Computed values

MoV2S6 (space group R-3), on the lattice of MoSn2S6 | r2SCAN+rVV10 (remark: without LO-TO splitting) | ω_max(Γ) 298 cm-1
KRb2YI6 (space group R-3) | DFT-PBEsol | formation energy per atom -1.64 eV atom⁻¹
HfNi4Au (space group F-43m) | DFT (LDA) | V/N 12.3 Å³/atom
AlPbO3 (space group P-31m), +0.5% uniaxial strain along [11-20] | PET-OMat-S (machine-learned potential) | V/N 15.7 Å³/atom
BaCuAs2 (space group R-3m), on the lattice of BaRhAs2 | DFT-r2SCAN | average nearest-neighbor distance 2.735 Å | Cu-site bond length averaged over the 6 nearest neighbours 2.548 Å
RbPbTlBr6 (space group P312), +1.5% equibiaxial strain in (11-20) | DFT-r2SCAN (remark: without LO-TO splitting) | ω_max(Γ) 146 cm-1
Mg2CdZnSe4 (space group P-4m2) | TM | theoretical bandgap energy 1.90 eV
Pb4HgSe2Te3 (space group R3m) | r2SCAN+rVV10 | electron effective mass 0.20 m0
Be3Zn2Se5 (space group R3m) | MACE-MPA-0+D3(BJ) (machine-learned potential) | formation energy per atom -0.70 eV atom⁻¹
Ag2ZnSiS2Se2 (space group Fmm2) | DFT-HSE06 | lowest optical phonon frequency at Γ (imaginary shown as negative) 45.37 cm-1
CrPb2 (space group I4/mmm) | DFT-PBEsol (remark: not the ground state; without LO-TO splitting) | ω_max(Γ) 140 cm-1
γ-Ge2SiN4, +1% equibiaxial strain in (111) | DFT-r2SCAN | V/N 9.5 Å³/atom